InBiSb4Te9, two-dimensional structure, isotropic in-plane strain of -0.8% / HSE06@PBE (remark: doubtful) / valence band maximum below the vacuum level 5.07 eV
SnGeS2Se2, sheet, +2% uniaxial strain along a shortest lattice vector / WC / valence band maximum below the vacuum level 5.97 eV
SbInSe2Te, two-dimensional structure, fixed SbGaSe2Te cell / hybrid DFT (HSE06) (remark: doubtful) / valence band maximum below the vacuum level 4.66 eV
WMoO6, sheet / HSEsol (remark: doubtful) / valence band maximum below the vacuum level 9.99 eV
ordered W0.5Mo0.5Se2, two-dimensional structure, isotropic in-plane strain of -1% / hybrid DFT (HSE06) / valence band maximum below the vacuum level 5.59 eV
PtSnS3Se, two-dimensional structure, uniaxially strained by +6% along a shortest lattice vector / DFT-PBE (remark: doubtful) / valence band maximum below the vacuum level 6.20 eV
ReTaSe4, two-dimensional structure / DFT-PBE / valence band maximum below the vacuum level 5.20 eV
W2SSe3, sheet / DFT-PBEsol (remark: doubtful) / valence band maximum below the vacuum level 5.11 eV